First-principles data

PET-OMat-S (machine-learned potential) gives Li2BiNbO6 (space group Amm2, no. 38) ([010] axis strained uniaxially by -1.5%) a cell volume per atom of 15 Å³/atom.